Calculations on Hf-substituted perovskite SrTiO<sub>3</sub> (1 Hf on Ti sites per 4 formula units) ((111) epilayer, in-plane strain ε<sub>∥</sub> = -2%, space group P1, pseudocubic a ≤ b ≤ c) with r2SCAN+rVV10 (remark: this method missed its lab check; for one orientation of the dopants; the cell is polar, so this may be a frozen ferroelectric's response; r2SCAN+rVV10 missed a lab check of how strain shifts anatase's soft mode; omits the quantum motion that keeps real SrTiO3 non-polar) yield an ω<sub>soft</sub> (E ∥ a) of 64 cm-1, a b-axis soft-mode frequency of 64 cm-1, a soft-mode wavenumber along c of 139 cm-1, a soft-mode fraction of the ionic dielectric constant along a of 0.56, a relative contribution of the soft mode to the lattice dielectric constant along b of 0.58 and a c-axis soft-mode contribution normalized to the c-axis ionic dielectric constant of 0.21. With r2SCAN, we obtain for hydrogen interstitial (H_i) in amorphous In-Zn oxide with In:Zn = 1:1 (charge state q = -1, hydrogen forming 1.69 and 1.84 Å bonds to Zn and a bond of 2.20 Å to In, with its nearest O at 2.67 Å) (remark: a learned potential made the glass; this method's wavenumbers just missed their lab check) a top harmonic frequency among the H vibrations of 1402 cm-1 and a QTAIM charge of H of -0.48 e. Calculations on an H atom (neighbours Ga at 1.62 Å (which has 3 O), Zn at 1.93 Å (3 O); nearest O at 2.77 and 2.92 Å) at an O vacancy holding one H (charge 0; as H on metal; the missing O was bonded to 2 Ga and 1 Zn; nearest metals Zn at 1.8 Å, Ga at 1.9 Å, Ga at 2.1 Å, Zn at 3.4 Å and Ga at 3.5 Å) in Ga-Zn-O in the amorphous phase (Ga:Zn at. ratio 1:1) with LAK on r2SCAN geometries (remark: not checked against measurements; a learned potential made the glass; this form is never the stable one in HSE06) yield an isotropic hyperfine constant A<sub>iso</sub> of ¹H of 65.8 MHz, a ¹H A-tensor principal value (smallest by absolute value) of 57.8 MHz, a second-strongest principal hyperfine coupling to the hydrogen-1 nucleus of 60.0 MHz and a ¹H HFCC (largest-magnitude principal component) of 79.6 MHz. With LDA, we obtain for the polar Pca2₁ phase of HfO<sub>2</sub> with 50 cat.% Zr (stress-free boundary conditions, one quasirandom Hf<sub>16</sub>Zr<sub>16</sub>O<sub>64</sub> simulation cell, whole-cell polarization switching that swaps polar and spacer layers) (remark: the same calculation in r2SCAN+rVV10 missed its lab check; another path to the same state is lower; real films switch at far lower fields) a theoretical intrinsic coercivity from the steepest slope of the polarization-reversal path, forward of 21.9 MV/cm and an E<sub>c</sub> (intrinsic, max. path slope, backward) of 21.9 MV/cm. Calculations on the gas-phase dissociation n-Si4H10⁺ → SiH3SiHSiH2SiH3 + H⁺ (parent molecule: tetrasilane) with ωB97M-V//ωB97X-D3(BJ) (remark: not checked against measurements) yield a dissociation energy (T = 0 K) of 8.37 eV. Calculations on the reaction AlH(EtCp)* → Al(EtCp)* + H* on Al/Co-terminated CoAl(110) with r2SCAN+rVV10//rev-vdW-DF2 (remark: this method puts whole depositions too far uphill; the slab's lower magnetic state isn't used) yield a reaction energy with each species adsorbed separately of -0.47 eV. With ωB97X-D3(BJ), we obtain for gaseous AlEtCl⁻ (singlet, anion of: chloro(ethyl)aluminium) a Hirshfeld charge q(Al) of -0.15 e, a Hirshfeld partial charge on the ethyl (Et) ligand of -0.42 e and a Hirshfeld charge q(Cl) of -0.43 e. Calculations on the gas-phase reaction Al(SiMe3)3 → Al(SiMe3)2 + SiMe3 with CCSD(T)//PBE0-D3(BJ) (remark: not checked against measurements) yield a bond dissociation enthalpy at 298 K of 278.1 kJ/mol. Calculations on the reaction [C5H7O2]* + Hf(NMe2)4 → NMe2* + [C5H7O2]Hf(NMe2)3* (Hf(NMe2)4 = tetrakis(dimethylamido)hafnium) at a full inhibitor layer of acetylacetone (enol) (bound by Hacac + OH* → C5H7O2* + H2O; 3.6 per nm²), less one molecule per cell, on amorphous Al2O3 with 7.2 OH per nm² (1.11 nm² cell) with r2SCAN+rVV10 (remark: not checked against measurements; an unconfirmed saddle; one patch of a glass that a learned potential made; the slab has a lower form) yield a TS energy relative to separated reactants of 1.57 eV and a transition-state energy relative to the adsorbed state of 2.37 eV. With optB88-vdW//rev-vdW-DF2, we obtain for the (110) surface of Rh2Si (Pnma) (outer planes as cut: Si/Rh/Rh/Rh at depths of 0.0/0.2/0.6/0.8 Å, axes: 5.5 × 3.9 × 7.4 Å) (remark: not checked against measurements) an electron work function of 4.98 eV. Calculations on the recoil ejection of SiF from the surface of initially bare Si(100), with buckled dimers (p(2×2)), then modified (added F: 1.7 per nm²) (kick along the outward normal to the group SiF as a whole, which has 3 Si-Si bonds to the surface and whose Si lies 1.51 Å below the highest atom, 1.18 nm² cell at 0 K) with r2SCAN molecular dynamics (remark: this method missed its lab check on differences between elements' cohesive energies; the threshold for a recoil of one of its atoms alone could be quite different) yield a threshold recoil energy of 7.91 eV and an E<sub>th</sub>(recoil)/E<sub>removal</sub>(frozen atoms) of 1.31. Calculations on Si(ads) on Mo(110) predosed with O to 10.7 atoms per nm² (lateral cell area: 1.12 nm²) with rev-vdW-DF2 (remark: this method missed its lab check on clean surfaces; the layer has a lower arrangement that the search missed) yield an E<sub>f</sub> (vs. SiH<sub>4</sub>(g), H<sub>2</sub>(g)) of -0.46 eV and a ΔE<sub>ads</sub> relative to the clean surface (positive = weaker adsorption) of 0.70 eV. Calculations on gaseous HfI3 (name: hafnium triiodide) with ωB97M-V//ωB97X-D3(BJ) (remark: not checked against measurements; a ground state's spin is unsure; spin-contaminated; probably a little low, as the bonds to iodine come out too short) yield a VDE (anion) of 1.66 eV. Calculations on a 5-layer stack of WSe2 in AbA BcB CbC AcA CaC stacking (stacking listed bottom to top, anions in uppercase) with r2SCAN+rVV10 (remark: not checked against measurements) yield an electrostatic potential offset of layer 5 relative to layer 4 (averaged over each layer's atoms, layers labelled from the bottom) of -6.8 mV and an areal density of electrons transferred upward from layer 4 to layer 5 of 0.11 ×10¹² cm⁻². Calculations on the gas-phase dissociative electron attachment e⁻ + ZnMe(OPh) → ZnMe + OPh⁻ with r2SCAN-D4//ωB97X-D3(BJ) (remark: not checked against measurements) yield a 0 K thermochemical threshold energy of 0.88 eV. With r2SCAN, we obtain for diffusion of the Si vacancy in bulk tetragonal WSi2 (remark: this method missed its lab check) an activation energy for migration of 0.68 eV.